1. N_O substitutional defect near the SiO₂/GaN interface, polar-face model, Ga-face (0001) GaN/a-SiO₂ interface 1, site 1.3 Å into the SiO₂, bonded to 1 Ga + 1 Si: HSE06 (remark: one site in one model) net spin magnetic moment in charge state +1 2 Bohr magnetons, nearest-neighbor distance of the N atom, to Si, charge state +1 1.819 Å, q_IAO(N), charge state +1 -0.29 e, largest Hirshfeld atomic magnetic moment, on N, in charge state +1 1.59 Bohr magnetons
2. cubic diamond (C), Sn_C–Be_C center, lowest-energy structure taken separately for each charge: r2SCAN lowest of the three principal elastic dipole components, charge -1, Fermi level pinned to the VBM (positive = lattice dilation) 37.9 eV, middle of the three eigenvalues of the elastic dipole P, charge state q = -1, Fermi level pinned at the VBM, P > 0 for expansion 58.3 eV, maximum eigenvalue of the elastic dipole tensor Pij for q = -1 and EF = E_VBM (positive = expansive) 58.3 eV
3. rutile GeO₂, Rh_Ge defect, charge 0, spin 1/2, about D2h symmetry, nucleus: Rh with 6 O at 1.93 to 1.95 Å, part of the defect and with the most spin: HSE06 (remark: transition-metal guests' couplings missed their lab check; the orbital term is left out, and may be large) principal component of the ¹⁰³Rh A tensor smallest in absolute value 16.6 MHz, second-largest-magnitude principal value of the ¹⁰³Rh hyperfine tensor 18.2 MHz, largest-magnitude eigenvalue of the ¹⁰³Rh hyperfine tensor A 87.8 MHz, A_iso,cp(¹⁰³Rh) 14.4 MHz
4. NH₂/OH/NH-terminated a-Si₂N₂O (1.7, 3.4 and 3.4 groups/nm², respectively), etch step (*NH)2(*O)Si(OH) + HF(g) + HF(g) → (*NH)(*O)SiF(OH) + *NH2 + HF(g) (HF breaking the Si-N back bond, with a second HF as the proton's relay), site: Si, initial bonds: O 1.62 Å, O 1.66 Å, N 1.70 Å, N 1.73 Å, bond broken: 1.73 Å, cell area: 1.18 nm²: transition-state theory on rev-vdW-DF2//r2SCAN+rVV10 (remark: r2SCAN+rVV10 missed its lab check on barriers; a higher saddle may lie on the way; its edge-sharing tetrahedra may be unusually reactive; one patch of a glass that a learned potential made; one site of one small amorphous model; the surface is metastable, as it has a lower form) base-10 logarithm of the first-order rate constant in s⁻¹ for reaction of the adsorbed reactant at 25 °C -4.1, base-10 logarithm of the first-order rate constant in s⁻¹ for reaction of the adsorbed reactant at 250 °C 3.2, base-10 logarithm of the first-order rate constant in s⁻¹ for reaction of the adsorbed reactant at 600 °C 7.1
5. Ni₅Al₃ [Cmmm], random substitution of aluminum by nickel, defect concentration 17% on the Al sublattice, 6.2 per 100 sites overall, FM starting configuration: PBEsol smallest nearest-neighbour separation between aluminum atoms 2.68 Å, minimum Al–Ni nearest-neighbor distance 2.35 Å, smallest nearest-neighbour separation between nickel atoms 2.36 Å
6. amorphous In-Zn-O with In:Zn = 1:5, O atom (bonded to 4 Zn; 3.38 Å from the defect) at an O vacancy (charge 0; the missing O was bonded to 4 Zn; nearest metals Zn at 1.7 Å, Zn at 1.8 Å, Zn at 1.9 Å, Zn at 2.1 Å and Zn at 3.2 Å): LAK on r2SCAN geometries (remark: such values missed their lab check; a learned potential made the glass; it may ionize in a larger cell; the sign means little, as η is near 1) ¹⁷O QCC (C_Q) 3.61 MHz
7. first transition state in the aqueous cleavage of the Si-O bond of Si(OH)3-OSi(NH2)3 (a cluster model of silicon oxynitride) by HF with H3O⁺, 3 further explicit waters, etchant at 1 mol/L, its parts already together, associative path; at this point: Si-F forms: B3LYP-D4/C-PCM internuclear distance of the scissile Si–O bond to the leaving group 1.646 Å, abs(ν_imag) 184 cm^-1, Si···F distance for the bond being formed 2.221 Å, attack angle relative to the bond to the leaving group 83 °
8. amorphous In-Ga-Zn-O (In:Ga:Zn = 1:3:2), O atom (bonded to 2 Ga and 2 Zn; 3.01 Å from the defect) at an O vacancy holding one H (charge -1; as H on metal; the missing O was bonded to 2 Ga and 1 Zn; nearest metals Ga at 1.5 Å, Ga at 1.6 Å, Zn at 2.0 Å, Ga at 3.5 Å and Zn at 3.5 Å): LAK on r2SCAN geometries (remark: such values missed their lab check; a learned potential made the glass; metals trap two of the electrons, and in HSE06 such forms are almost never as stable as charge +1) ¹⁷O QCC (C_Q) -2.23 MHz